Simulation summary

| compound | symmetry | functional | result |
|---|---|---|---|
| TiW₂ | I4/mmm | DFT (r2SCAN) | theoretical density 14.44 g/cc; energy relative to competing phases 43 meV/atom; crystal binding energy relative to isolated atoms 6.90 eV per atom; total density of states (TDOS) at EF 0.97 per eV per atom |
| TlAu₃Ga₂O₆ | P6₃/mcm | DFT (r2SCAN) | theoretical density 10.73 g/cc; energy relative to competing phases 58 meV/atom; crystal binding energy relative to isolated atoms 3.95 eV per atom |